## TiMoN2 in P-3m1
DFT-PBE results
energy of formation: -1.0 eV/atom

## WMoSSe3 in No. 31, atomically thin sheet, N = 2 layers
PBE+D3(BJ) results
remark: doubtful
mean electron mass: 0.56 m_e